Compound; Symmetry; System; Theory; Remark; Result
a single Co adatom on Ir(110); -; -; RPBE; the same calculation in r2SCAN+rVV10 missed its lab check on metal adatoms; Eb of the adatom relative to the free atom (negative = bound) -4.232 eV
2H-stacked WSe₂ (P63/mmc) in which fluorine substitutes for 1% of the selenium atoms (impurity density 3.2×10²⁰ cm⁻³); -; bulk layered crystal, periodic array of neutral dopants, at the undoped r2SCAN+rVV10 lattice, site symmetry m, no spin-orbit coupling; LAK on r2SCAN+rVV10 geometries; "not checked against measurements; another form is close in energy, and other methods may prefer it; one dopant per cell can't show mixed charge states"; number of itinerant carriers in the host bands per dopant 0.00
amorphous In-Ga-Zn oxide (In:Ga:Zn = 1:1:2); -; "Ga atom (bonded to 4 O; 3.85 Å from the defect) at an O vacancy (charge 0; the missing O was bonded to 1 In, 1 Ga and 2 Zn; nearest metals Zn at 1.8 Å, In at 1.9 Å, Zn at 1.9 Å, Ga at 2.5 Å and Zn at 3.4 Å)"; LAK on r2SCAN geometries; "such values missed their lab check; a learned potential made the glass"; ⁷¹Ga NMR quadrupolar coupling parameter C_Q 12.3 MHz
AlN; F-43m; Si on N's site at the intrinsic stacking fault on (111), charge -1; r2SCAN (VASP); "not checked against measurements; uncertain by about 0.02 eV from the potential step across the fault"; "dopant segregation energy at the site closest to the fault plane, taken from the side of the polar fault with the lower dopant energy, negative values meaning segregation is favored 0.530 eV; dopant segregation energy at the most favorable site near the fault, taken from the side of the polar fault with the lower dopant energy, negative values meaning segregation is favored 0.086 eV"
C; Fd-3m; Be on C's site next to Sn on C's site, in its lowest form at each charge; r²SCAN; -; "relaxation volume ΔV_rel of the -1 charge state, Fermi energy at the valence band edge 18.3 Å3; relaxation volume for q = -1, EF at the CBM 17.5 Å3; dΔE_f/dε for (001) in-plane biaxial strain (positive in tension), q = -1, εF = 0 at the VBM -919 meV/%; rate of change of the formation energy with uniaxial-stress tensile strain along [110], q = -1, Fermi energy at the valence band edge, lowest value over orientations -522 meV/%; formation energy change per unit tensile strain under [110] uniaxial stress, highest value over orientations, q = -1, EF at the valence band maximum -385 meV/%"
the aqueous cleavage of the Si-N bond of Si(NH2)(OH)2-NH2 (a cluster model of silicon nitride) by OH⁻ with N(CH3)4⁺; -; 3 further explicit waters, etchant at 1 mol/L, its parts already together, associative path; ωB97M-V/SMD//B3LYP-D4; "this method missed its lab check; the change with temperature is unreliable; ωB97M-V's Si-N barriers are far below those from measured etch rates"; "Gibbs free energy barrier at 80 °C (largest rise from the reactants or any preceding minimum) 58.9 kJ/mol; log₁₀(k_TST/s⁻¹) per bond (80 °C, [preassociated etchant] = 1 M) 4.1"
CuAu-I ordered InGaAs₂; -; vacancy–hydrogen complex (v(In)–Hᵢ), In and Ga in alternate (001) planes (the real alloy is mostly random), charge -1, Cs symmetry, local vibrational mode: the 3rd highest of 3, a bend or wag of H across its bond to As; r²SCAN; -; "proportion of the vibrational mode's kinetic energy localised on the hydrogen of the defect 0.97; fraction of the mode's kinetic energy on one As atom 1.51 Å from the defect H atom 0.02; angle between the c axis and the displacement of the defect H atom 32 deg"
hydroxylated (001) face of anatase-phase TiO₂ bearing 4.7 terminal OH groups per square nanometer; -; "O atom (in C9H21O6Ti; bonded to C and Ti; accepting an H bond from O; one of 3 alike) of the adsorbed product of the step O-Ti(OiPr)3* + O3 → O-Ti(OiPr)2(OCMe2-OOOH)* (earlier: Ti(OiPr)4 binds at O-H and loses OiPr as iPrOH), coverage 0.78 per nm²"; HSE06 ΔSCF on r2SCAN+rVV10 geometries; "not checked against measurements; the real surface's full reconstruction is left out; the product may have lower forms"; O 1s core-level shift (CLS) vs. O bonded to C and Ti in gas-phase Ti(OiPr)4 -0.09 eV
cubic tungsten (W); Pm3̄n; phosphorus at an interstitial site (Pᵢ), most stable site, P next to 5 W, P taken from P2 gas; RPBE on rescaled r2SCAN geometries; not checked against measurements; "solution energy E_sol excluding zero-point energy 3.03 eV; dissolution energy with r2SCAN zero-point correction 3.10 eV"
polar orthorhombic (Pca21) HfO2 with Gd on 6.25% of the cation sites and compensating vacancies on 1.56% of the O sites; -; clamped to the polar phase's (001) plane at +3% biaxial strain, in its own lowest orientation, one quasi-random Hf30Gd2O63 cell; LDA; not checked against measurements; "short lattice constant of the pseudocubic cell 4.899 Å; median of the three pseudocubic lattice parameters 5.145 Å; largest pseudocubic lattice parameter 5.355 Å"
monoclinic BiSbTe₃; P2/m; ruthenium at an interstitial site (Ruᵢ), an ordered alloy; DD-RSH-CAM; "a lower state may be missing; a charge may not be stable; this method missed its lab check"; q_max (stable charge states) 2 e
α-cristobalite SiO₂(101) surface with 4.9 single silanol groups per nm²; -; "band of the O-H stretch of weakly hydrogen-bonded OH bonded to Si (the higher in wavenumber of 2 such; one mode per cell) at the reacting site before the step O-HfBr3* + H → O-HfBr2* + HBr (earlier: HfBr4 binds at O-H and loses Br as HBr), 1.6 nm² cell"; rev-vdW-DF2; -; mean length of the bonds involved in the stretch 0.975 Å